## BaCaMgWN4 (space group P21/c), temperature: 300
Boltzmann equation in PBEsol results
PBEsol-BTE ⟨κ_lat⟩ at 300 K: 3.09 W/mK
lattice thermal conductivity along the least conductive direction at 300 K (BTE, PBEsol): 1.99 W/mK
lattice thermal conductivity anisotropy κ_max/κ_min at 300 K (PBEsol, BTE): 2.03
average phonon linewidth-to-frequency ratio at 300 K from the Boltzmann transport equation with PBEsol: 2.37 %
ratio of off-diagonal to total phonon thermal conductivity at 300 K in a PBEsol BTE calculation: 12.16 %